Computed values

According to HSE06 ΔSCF on r²SCAN geometries, an O atom (neighbours In at 2.16 Å (which has 5 O), In at 2.17 Å (5 O), In at 2.21 Å (5 O), In at 2.31 Å (6 O); 2.88 Å from the defect) at an O vacancy holding two H (charge 0; as two H on metals; the missing O was bonded to 4 In; nearest metals In at 2.2 Å, In at 2.2 Å, In at 2.3 Å, In at 2.4 Å and Ga at 3.7 Å) in amorphous In-Ga oxide (In:Ga = 2:1) (remark: not checked against measurements; a learned potential made the glass) has an O 1s core-level shift (CLS) from the mean O binding energy in the pristine film of 0.43 eV.